DFT results

LiCuNb₂Se₆ in R3, no. 146 / OFR2 (remark: doubtful: it includes the strain energy of another functional's geometry) / energy of mixing ΔE_mix (reference states: CuNbSe₃ and LiNbSe₃, both in space group R3̄): 5.460 meV per atom